| Compound | System | Method | Remark | Result |
|---|---|---|---|---|
| amorphous InGaZnO4 of low density (5.24 g/cm³) | O atom (neighbours Ga at 1.80 Å (which has 3 O), Ga at 1.91 Å (4 O), Zn at 1.96 Å (4 O); 4.36 Å from the defect) at an O vacancy holding one H (charge 0; as H on metal; the missing O was bonded to 2 In and 2 Zn; nearest metals In at 2.0 Å, Zn at 2.2 Å, Zn at 2.2 Å, In at 2.2 Å and Ga at 2.7 Å) | HSE06 on r2SCAN geometries | a learned potential made the glass; it may ionize in a larger cell; this form is never the stable one in HSE06 | s-orbital spin population in the atom's PAW sphere 0.006 electrons; spin-up minus spin-down p occupancy of the atom's PAW sphere 0.069 electrons |
| a-GaZnO (Ga:Zn = 1:2) | H atom (neighbours Ga at 1.68 Å (which has 4 O), Zn at 1.93 Å (3 O); nearest O at 2.60 and 2.66 Å) at an O vacancy holding one H (charge 0; as H on metal; the missing O was bonded to 1 Ga and 3 Zn; nearest metals Ga at 2.0 Å, Zn at 2.0 Å, Zn at 2.5 Å, Zn at 2.5 Å and Zn at 2.8 Å) | HSE06 on r2SCAN geometries | a learned potential made the glass; this form is never the stable one in HSE06 | s-orbital spin population in the atom's PAW sphere 0.010 electrons |